First-principles data

When thallium barium rhodium oxide (TlBa3RhO6) [R-3c] is calculated with r2SCAN, the conduction-band density-of-states effective mass is 0.60 m₀, the 300 K effective density of conduction-band states NC is 1.2e+19 cm⁻³, the energy of the next conduction band above the lowest one is 0.45 eV, the mh* is 3.4 m₀, the hole DOS mass mdh is 7.4 m₀ and the effective valence band density of states (300 K) is 5e+20 cm⁻³.

We ran r2SCAN+rVV10 on SrGeTe3 [P21/c] and found that its conduction-band density-of-states effective mass is 0.51 m₀, its 300 K effective density of conduction-band states NC is 9.2e+18 cm⁻³, its energy of the next conduction band above the lowest one is 0.27 eV, its mh* is 0.69 m₀, its hole DOS mass mdh is 1.6 m₀ and its effective valence band density of states (300 K) is 4.9e+19 cm⁻³.

When SrCu2SiSe4 [I222] is calculated with r2SCAN, the conduction-band density-of-states effective mass is 0.40 m₀, the 300 K effective density of conduction-band states NC is 6.3e+18 cm⁻³, the energy of the next conduction band above the lowest one is 1.30 eV, the mh* is 0.44 m₀, the hole DOS mass mdh is 0.45 m₀ and the effective valence band density of states (300 K) is 7.5e+18 cm⁻³.

We ran r2SCAN on lead zirconium titanium oxide (Pb5Zr3Ti2O15) [R3m] and found that its conduction-band density-of-states effective mass is 14 m₀, its 300 K effective density of conduction-band states NC is 1.2e+21 cm⁻³, its energy of the next conduction band above the lowest one is 0.00 eV, its mh* is 0.85 m₀, its hole DOS mass mdh is 2.2 m₀ and its effective valence band density of states (300 K) is 8.4e+19 cm⁻³.

We ran r2SCAN+U on Rb2Ni2TeO6 [C2/m] and found that its conduction-band density-of-states effective mass is 0.47 m₀, its 300 K effective density of conduction-band states NC is 8.1e+18 cm⁻³, its separation between the lowest conduction band and the next one of the same spin is 1.00 eV, its mh* is 13 m₀, its hole DOS mass mdh is 16 m₀ and its effective valence band density of states (300 K) is 1.6e+21 cm⁻³.

When Be2Sn2AsP3 [C2] is calculated with r2SCAN, the conduction-band density-of-states effective mass is 0.76 m₀, the 300 K effective density of conduction-band states NC is 1.7e+19 cm⁻³, the energy of the next conduction band above the lowest one is 0.05 eV, the mh* is 0.34 m₀, the hole DOS mass mdh is 0.43 m₀ and the effective valence band density of states (300 K) is 7.2e+18 cm⁻³.

When intermetallic CsKEu2Bi2 [P4mm] is calculated with r2SCAN+rVV10, the conduction-band density-of-states effective mass is 0.44 m₀, the 300 K effective density of conduction-band states NC is 7.3e+18 cm⁻³, the separation between the lowest conduction band and the next one of the same spin is 0.38 eV, the spin splitting between the conduction band edges is 0.10 eV, the hole DOS mass mdh is 38 m₀ and the effective valence band density of states (300 K) is 5.9e+21 cm⁻³.

We ran r2SCAN+U on cesium manganese gallium fluoride (CsMnGaF6) [Imma] and found that its conduction-band density-of-states effective mass is 0.52 m₀, its 300 K effective density of conduction-band states NC is 9.3e+18 cm⁻³, its separation between the lowest conduction band and the next one of the same spin is 1.89 eV, its hole DOS mass mdh is 21 m₀, its effective valence band density of states (300 K) is 2.5e+21 cm⁻³ and its energy separation to the next valence band of the same spin is 0.36 eV.

When Y3O3S [R-3] is calculated with r2SCAN, the conduction-band density-of-states effective mass is 0.64 m₀, the 300 K effective density of conduction-band states NC is 1.3e+19 cm⁻³, the energy of the next conduction band above the lowest one is 0.16 eV, the mh* is 3.7 m₀, the hole DOS mass mdh is 12 m₀ and the effective valence band density of states (300 K) is 9.8e+20 cm⁻³.

When Hf2(PO4)2(SO4) [Cc] is calculated with r2SCAN, the conduction-band density-of-states effective mass is 8.8 m₀, the 300 K effective density of conduction-band states NC is 6.5e+20 cm⁻³, the energy of the next conduction band above the lowest one is 0.00 eV, the mh* is 6.3 m₀, the hole DOS mass mdh is 8.7 m₀ and the effective valence band density of states (300 K) is 6.4e+20 cm⁻³.

We ran r2SCAN+rVV10 on C15H12N4 [P-1] and found that its conduction-band density-of-states effective mass is 3.9 m₀, its 300 K effective density of conduction-band states NC is 2e+20 cm⁻³, its energy of the next conduction band above the lowest one is 0.02 eV, its mh* is 7.0 m₀, its hole DOS mass mdh is 11 m₀ and its effective valence band density of states (300 K) is 9.6e+20 cm⁻³.

We ran r2SCAN+rVV10 on RbSnI2Br [P21/m] and found that its conduction-band density-of-states effective mass is 0.90 m₀, its 300 K effective density of conduction-band states NC is 2.2e+19 cm⁻³, its energy of the next conduction band above the lowest one is 0.05 eV, its mh* is 1.4 m₀, its hole DOS mass mdh is 2.4 m₀ and its effective valence band density of states (300 K) is 9.1e+19 cm⁻³.

When RbTl2Ga3F12 [R-3m] is calculated with r2SCAN, the conduction-band density-of-states effective mass is 0.76 m₀, the 300 K effective density of conduction-band states NC is 1.7e+19 cm⁻³, the energy of the next conduction band above the lowest one is 0.85 eV, the mh* is 17 m₀, the hole DOS mass mdh is 23 m₀ and the effective valence band density of states (300 K) is 2.7e+21 cm⁻³.

When Sm7VO4Se8 [Pbam] is calculated with r2SCAN, the conduction-band density-of-states effective mass is 5.0 m₀, the 300 K effective density of conduction-band states NC is 2.8e+20 cm⁻³, the separation between the lowest conduction band and the next one of the same spin is 0.00 eV, the spin splitting between the conduction band edges is 0.50 eV, the mh* is 18 m₀ and the hole DOS mass mdh is 7.9 m₀.

When C6H10BaNiO11 [Cc] is calculated with r2SCAN+U+rVV10, the conduction-band density-of-states effective mass is 8.4 m₀, the 300 K effective density of conduction-band states NC is 6.2e+20 cm⁻³, the separation between the lowest conduction band and the next one of the same spin is 0.00 eV, the spin splitting between the conduction band edges is 0.04 eV, the hole DOS mass mdh is 16 m₀ and the effective valence band density of states (300 K) is 1.7e+21 cm⁻³.

When manganese vanadium oxide (MnVO3) [Cmcm] is calculated with r2SCAN+U, the conduction-band density-of-states effective mass is 2.7 m₀, the 300 K effective density of conduction-band states NC is 1.1e+20 cm⁻³, the separation between the lowest conduction band and the next one of the same spin is 0.00 eV, the spin splitting between the conduction band edges is 0.64 eV, the mh* is 5.5 m₀ and the hole DOS mass mdh is 9.9 m₀.

We ran r2SCAN on Cu2(OH)3Cl [P21/c] and found that its conduction-band density-of-states effective mass is 17 m₀, its 300 K effective density of conduction-band states NC is 1.8e+21 cm⁻³, its separation between the lowest conduction band and the next one of the same spin is 0.00 eV, its mh* is 5.9 m₀, its hole DOS mass mdh is 9.6 m₀ and its effective valence band density of states (300 K) is 7.5e+20 cm⁻³.

When MoB2O6 [C2] is calculated with r2SCAN, the conduction-band density-of-states effective mass is 4.5 m₀, the 300 K effective density of conduction-band states NC is 2.4e+20 cm⁻³, the energy of the next conduction band above the lowest one is 0.24 eV, the mh* is 2.8 m₀, the hole DOS mass mdh is 4.6 m₀ and the effective valence band density of states (300 K) is 2.5e+20 cm⁻³.

We ran r2SCAN+rVV10 on rubidium copper bromide (Rb2CuBr4) [P4/mmm] and found that its conduction-band density-of-states effective mass is 15 m₀, its 300 K effective density of conduction-band states NC is 1.5e+21 cm⁻³, its separation between the lowest conduction band and the next one of the same spin is 2.47 eV, its mh* is 3.1 m₀, its hole DOS mass mdh is 6.6 m₀ and its effective valence band density of states (300 K) is 4.3e+20 cm⁻³.

When Li2Mg3F8 [Cmce] is calculated with r2SCAN, the conduction-band density-of-states effective mass is 0.60 m₀, the 300 K effective density of conduction-band states NC is 1.2e+19 cm⁻³, the energy of the next conduction band above the lowest one is 1.95 eV, the mh* is 6.0 m₀, the hole DOS mass mdh is 11 m₀ and the effective valence band density of states (300 K) is 9.6e+20 cm⁻³.

We ran r2SCAN+U on K2MnF5·H2O [P21/m] and found that its conduction-band density-of-states effective mass is 8.7 m₀, its 300 K effective density of conduction-band states NC is 6.5e+20 cm⁻³, its separation between the lowest conduction band and the next one of the same spin is 1.93 eV, its mh* is 3.5 m₀, its hole DOS mass mdh is 10 m₀ and its effective valence band density of states (300 K) is 8.3e+20 cm⁻³.

We ran r2SCAN on potassium samarium yttrium oxide (K2SmYO4) [P2/m] and found that its conduction-band density-of-states effective mass is 0.88 m₀, its 300 K effective density of conduction-band states NC is 2.1e+19 cm⁻³, its energy of the next conduction band above the lowest one is 0.07 eV, its mh* is 2.5 m₀, its hole DOS mass mdh is 5.1 m₀ and its effective valence band density of states (300 K) is 2.9e+20 cm⁻³.

When TaPCl10 [P-1] is calculated with r2SCAN+rVV10, the conduction-band density-of-states effective mass is 1.9 m₀, the 300 K effective density of conduction-band states NC is 6.7e+19 cm⁻³, the energy of the next conduction band above the lowest one is 0.03 eV, the mh* is 5.4 m₀, the hole DOS mass mdh is 5.8 m₀ and the effective valence band density of states (300 K) is 3.5e+20 cm⁻³.

When barium chromium uranium sulfide (Ba4Cr2US9) [P321] is calculated with r2SCAN+rVV10, the conduction-band density-of-states effective mass is 9.1 m₀, the 300 K effective density of conduction-band states NC is 6.9e+20 cm⁻³, the separation between the lowest conduction band and the next one of the same spin is 0.20 eV, the hole DOS mass mdh is 7.9 m₀, the effective valence band density of states (300 K) is 5.6e+20 cm⁻³ and the energy separation to the next valence band of the same spin is 0.00 eV.

We ran r2SCAN+rVV10 on S2Cl2 [Fdd2] and found that its conduction-band density-of-states effective mass is 5.4 m₀, its 300 K effective density of conduction-band states NC is 3.2e+20 cm⁻³, its energy of the next conduction band above the lowest one is 0.00 eV, its mh* is 6.6 m₀, its hole DOS mass mdh is 7.3 m₀ and its effective valence band density of states (300 K) is 5e+20 cm⁻³.

When C7H11O15S2Sc3 [P-1] is calculated with r2SCAN+rVV10, the conduction-band density-of-states effective mass is 8.5 m₀, the 300 K effective density of conduction-band states NC is 6.2e+20 cm⁻³, the energy of the next conduction band above the lowest one is 0.26 eV, the mh* is 43 m₀, the hole DOS mass mdh is 17 m₀ and the effective valence band density of states (300 K) is 1.8e+21 cm⁻³.

We ran r2SCAN on Yb3B5O12 [Pmna] and found that its conduction-band density-of-states effective mass is 15 m₀, its 300 K effective density of conduction-band states NC is 1.4e+21 cm⁻³, its separation between the lowest conduction band and the next one of the same spin is 0.00 eV, its mh* is 20 m₀, its hole DOS mass mdh is 8.9 m₀ and its effective valence band density of states (300 K) is 6.7e+20 cm⁻³.

We ran r2SCAN+rVV10 on Rb3Y2ScTe6 [C2/m] and found that its conduction-band density-of-states effective mass is 1.6 m₀, its 300 K effective density of conduction-band states NC is 4.9e+19 cm⁻³, its energy of the next conduction band above the lowest one is 0.16 eV, its mh* is 0.51 m₀, its hole DOS mass mdh is 1.0 m₀ and its effective valence band density of states (300 K) is 2.6e+19 cm⁻³.

When Si3As4 [P-43m] is calculated with r2SCAN, the conduction-band density-of-states effective mass is 0.66 m₀, the 300 K effective density of conduction-band states NC is 1.3e+19 cm⁻³, the energy of the next conduction band above the lowest one is 0.00 eV, the mh* is 0.37 m₀, the hole DOS mass mdh is 2.6 m₀ and the effective valence band density of states (300 K) is 1.1e+20 cm⁻³.

We ran r2SCAN+U on calcium tungsten molybdenum oxide (Ca2WMoO6) [C2/m] and found that its conduction-band density-of-states effective mass is 0.71 m₀, its 300 K effective density of conduction-band states NC is 1.5e+19 cm⁻³, its separation between the lowest conduction band and the next one of the same spin is 0.14 eV, its spin splitting between the conduction band edges is 0.68 eV, its mh* is 2.9 m₀ and its hole DOS mass mdh is 3.7 m₀.

When Ca2MnTaO6 [P21/c] is calculated with r2SCAN+U, the conduction-band density-of-states effective mass is 0.72 m₀, the 300 K effective density of conduction-band states NC is 1.5e+19 cm⁻³, the separation between the lowest conduction band and the next one of the same spin is 0.25 eV, the mh* is 0.95 m₀, the hole DOS mass mdh is 2.8 m₀ and the effective valence band density of states (300 K) is 1.2e+20 cm⁻³.

When cubic Pm2O3 is calculated with r2SCAN, the conduction-band density-of-states effective mass is 0.54 m₀, the 300 K effective density of conduction-band states NC is 1e+19 cm⁻³, the energy of the next conduction band above the lowest one is 0.47 eV, the mh* is 6.0 m₀, the hole DOS mass mdh is 14 m₀ and the effective valence band density of states (300 K) is 1.3e+21 cm⁻³.